Computed values

[r2SCAN+rVV10 + spin-orbit coupling] bismuth atom replacing tin in a free-standing 1T-SnSe₂ monolayer (remark: such values missed their lab check): E(0/1-) - E_VBM = 0.53 eV, E_CBM - E(0/1-) = 0.55 eV, Fermi-level position of the 0/-1 charge-state transition, with the vacuum level as zero = -5.77 eV
[DD-r2SCAN] α-Al₂O₃ in #167, Rh substitutional on Al, spin state with total moment 1 μB for defect charge -1 and 2 μB for defect charge -2: E(1-/2-) - E_VBM = 6.98 eV, E_CBM - E(1-/2-) = 3.17 eV
[DD-RSH-CAM] tetragonal perovskite BaO₃Ti, Ni substitutional on Ba (remark: the perfect host is probably unstable at 0 K; less sure for a partly filled d or f shell; this method missed its lab check): E(1+/0) - E_VBM = 0.92 eV, E_CBM - E(1+/0) = 3.43 eV, E(0/2-) - E_VBM = 3.59 eV, E_CBM - E(0/2-) = 0.75 eV
[DD-RSH-CAM] monoclinic O₂Zr in #14, interstitial Ti atom (remark: a lower state may be missing; less sure for a partly filled d or f shell; this method missed its lab check): E(1-/2-) - E_VBM = 5.88 eV, E_CBM - E(1-/2-) = 0.41 eV
[r2SCAN+rVV10 + spin-orbit coupling] a vacancy of S beside a vacancy of S in the same plane in free-standing monolayer 1T-PtS2 (remark: an unsure charge correction; such values missed their lab check): E(2+/1+) - E_VBM = -0.62 eV, E_CBM - E(2+/1+) = 2.64 eV, Fermi-level position of the +2/+1 charge-state transition, with the vacuum level as zero = -7.22 eV
[r2SCAN] ferroelectric orthorhombic HfO₂, Si substitutional on Hf complexed with a N substitutional on O, most stable geometry for each charge state (remark: its two charges lie on unlike sites or axes; not checked against measurements): E(1+/1-) - E_VBM = 1.48 eV, d(ET − EV)/dp, +1/-1 level = 5 meV/GPa, pressure coefficient of EC − ε(+1/-1) = 6 meV/GPa
[DD-r2SCAN] InGaZnO4 in P2/m, Zn on Ga's site next to a vacancy of O, with its cations ordered, in its lowest form at each charge (remark: not checked against measurements): E(1+/1-) - E_VBM = 3.53 eV, d(ET − EV)/dp, +1/-1 level = -24 meV/GPa, pressure coefficient of EC − ε(+1/-1) = 47 meV/GPa
[r2SCAN with HSE06 band edges] cubic In₂O₃, interstitial Co atom (remark: a lower state may be missing; less sure for a partly filled d or f shell; a charge may not be stable; an unsure finite-size correction; the carriers may be the host's own; the host's gap may be too narrow): E(4+/3+) - E_VBM = 0.09 eV, E_CBM - E(4+/3+) = 2.51 eV
[DD-RSH-CAM + a hydrogenic model with r2SCAN's band mass] Ge4Se3S in P-1, La on Ge's site, an ordered alloy, on the 2i site with 1 S + 2 Se neighbours at a mean 2.53 Å (remark: less sure for a partly filled d or f shell; this method missed its lab check): E(1+/0) - E_VBM = 1.40 eV, E_CBM - E(1+/0) = 0.01 eV
[r2SCAN+rVV10 + spin-orbit coupling] free-standing 2H-WS₂ monolayer containing Hf_W beside V_S (remark: such values missed their lab check): E(0/1-) - E_VBM = 0.50 eV, E_CBM - E(0/1-) = 1.21 eV, Fermi-level position of the 0/-1 charge-state transition, with the vacuum level as zero = -5.23 eV, E(1-/2-) - E_VBM = 1.49 eV, E_CBM - E(1-/2-) = 0.22 eV, Fermi-level position of the -1/-2 charge-state transition, with the vacuum level as zero = -4.23 eV
[HSE06] cubic SeZn, interstitial B atom (remark: a lower state may be missing; the host's gap may be too narrow; this method missed its lab check): E(3+/1+) - E_VBM = 0.84 eV, E_CBM - E(3+/1+) = 1.58 eV
[DD-r2SCAN] 4H-CSi, interstitial Ag atom, total magnetization (μB): 1 for q = 0, 0 for q = -1, metastable minimum for q = 0 (remark: one charge is never the lowest (negative U)): E(0/1-) - E_VBM = 2.28 eV, E_CBM - E(0/1-) = 1.23 eV
[DD-RSH-CAM] hexagonal La₂O₃ in #164, interstitial Ti atom (remark: a lower state may be missing; less sure for a partly filled d or f shell; r2SCAN misplaces the host's 4f levels; a charge may not be stable; the host's gap may be too wide; this method missed its lab check): E(1+/0) - E_VBM = 5.57 eV, E_CBM - E(1+/0) = 0.71 eV, E(0/1-) - E_VBM = 5.64 eV, E_CBM - E(0/1-) = 0.65 eV, E(1-/2-) - E_VBM = 5.80 eV, E_CBM - E(1-/2-) = 0.48 eV
[r2SCAN+rVV10 + spin-orbit coupling] adsorbed Au atom on suspended monolayer GeSe with the puckered, black-phosphorus-like structure (remark: such values missed their lab check): E(1+/0) - E_VBM = 0.45 eV, E_CBM - E(1+/0) = 1.12 eV, Fermi-level position of the +1/0 charge-state transition, with the vacuum level as zero = -4.52 eV, E(0/1-) - E_VBM = 0.92 eV, E_CBM - E(0/1-) = 0.65 eV, Fermi-level position of the 0/-1 charge-state transition, with the vacuum level as zero = -4.05 eV
[r2SCAN with HSE06 band edges + a polaron self-interaction correction] O₆Pb₂TiZr in #160, Al substitutional on Ti (remark: the host's gap is unsure; this method missed its lab check): E(0/1-) - E_VBM = 0.24 eV, E_CBM - E(0/1-) = 3.64 eV
[r2SCAN with HSE06 band edges] cubic AsB, Sb substitutional on B: E(1+/0) - E_VBM = 1.41 eV, E_CBM - E(1+/0) = 0.42 eV
[r2SCAN+rVV10] an adatom of S on free-standing monolayer MoS2 (2H) under 2% biaxial compression (remark: such values missed their lab check): E(0/1-) - E_VBM = 2.25 eV, E_CBM - E(0/1-) = -0.22 eV, Fermi-level position of the 0/-1 charge-state transition, with the vacuum level as zero = -3.85 eV
[r2SCAN] wurtzite AlN, Al-site vacancy complexed with a C substitutional on N, most stable geometry for each charge state (remark: the pair may not be bound; its two charges lie on unlike sites or axes; not checked against measurements): E(2-/3-) - E_VBM = 2.66 eV, d(ET − EV)/dp, -2/-3 level = 19 meV/GPa, pressure coefficient of EC − ε(-2/-3) = 23 meV/GPa
[HSE06] diamond-cubic Ge, substitutional Ir impurity (remark: an unsure finite-size correction; spin-orbit coupling matters here, and is left out; less sure for a partly filled d or f shell; this method missed its lab check): E(1+/0) - E_VBM = 0.12 eV, E_CBM - E(1+/0) = 0.64 eV, E(0/1-) - E_VBM = 0.40 eV, E_CBM - E(0/1-) = 0.36 eV
[DD-PBE0 on r2SCAN geometries] Be interstitial in hydrogenated amorphous silicon carbonitride (a-SiCN:H, 39 at.% H), averaged over the lowest-energy site in each cell (remark: not checked against measurements; the glass is a bond-switching model): E(2+/0) - E_VBM = 2.13 eV
[r2SCAN with HSE06 band edges] hafnon (HfO₄Si), Sb substitutional on Si (remark: a charge may not be stable; the host's gap may be too narrow; this method missed its lab check): E(1+/0) - E_VBM = 3.76 eV, E_CBM - E(1+/0) = 3.49 eV, E(0/1-) - E_VBM = 3.93 eV, E_CBM - E(0/1-) = 3.32 eV
[r2SCAN] a-InGaZnO (In:Ga:Zn = 1:3:2) with one O atom replaced by N, original O-site coordination: Ga, Zn and In at 1.84, 1.88 and 2.22 Å, respectively (remark: a learned potential made the glass; not checked against measurements, and a related check on crystals missed; one site in one model): E(1+/1-) - E_VBM = 0.46 eV
[HSE06] zinc-blende InP in F-43m, Ir on In's site (remark: spin-orbit coupling matters here, and is left out; less sure for a partly filled d or f shell): E(1+/0) - E_VBM = 0.71 eV, E_CBM - E(1+/0) = 0.70 eV, E(0/1-) - E_VBM = 1.08 eV, E_CBM - E(0/1-) = 0.34 eV
[r2SCAN with HSE06 band edges] zinc blende Ge₀.₅Si₀.₅, Zn substitutional on Ge (remark: may be too deep; a charge may not be stable; only probably shallow): E(0/1-) - E_VBM = 0.21 eV, E_CBM - E(0/1-) = 0.88 eV